Computed values

Within r²SCAN+rVV10, a surface O atom (bonded to 2 Hf, and to Al of the adsorbate; 0.7 Å below the adsorbate-free surface's top heavy atom) beside the adsorbed product of the step O-AlMe(OiPr)* + H2O → O-Al(OH)(OiPr)* + CH4 (earlier: AlMe2(OiPr) monomer binds at O-H and loses Me as CH4) on hydroxylated (-111) surface of monoclinic HfO2 with 2.3 terminal and 2.3 bridging OH groups per nm² (surface coverage 0.76 nm⁻²) (remark: the product may have lower forms) is found to have a minimum bond distance r_min(O–Hf) of 2.02 Å, a distance from O to its farthest bonded Hf neighbor of 2.18 Å and an oxygen–aluminum bond distance to the adsorbate of 1.73 Å.